Calculated properties

rhombohedral C₄HfMoTa₂ (R3̄m) / r2SCAN meta-GGA / volume: 11.2 Å³/atom